DFT results

ZnSiSb2 (Pna21, no. 33) by optB88-vdW -> mean electron mass 0.06 m_e
CdKSbCl6 (P312, no. 149), (0001) in-plane biaxial strain of -1% by SevenNet-0+D3(BJ) (machine-learned potential) (remark: without LO-TO splitting) -> top optical phonon 249 cm-1
Mg2GeO4 (P-3m1, no. 164), fixed Mg2SiO4 cell by PBEsol -> static permittivity 7.7
silver iron bromide Ag2FeBr4 (Cmmm, no. 65) by optB88-vdW -> density of states within about 0.4 eV of the Fermi level 0.427 states/eV per atom, spin polarisation near the Fermi level -97.26 %, largest spin moment on one atom 3.503 μB